Li2ZrSe2S (Immm) / HSE06 / average volume per atom 19.6 Å³/atom
orthorhombic LiNbN$_{2}$ (Fdd2) / r2SCAN+rVV10 / magnetization M 0.00 μ_B/atom
chalcopyrite-type CuPN$_{2}$ / PBE / average volume per atom 9.8 Å³/atom
K2HgSnTe4 (I-42m) / r2SCAN / magnetization M 0.00 μ_B/atom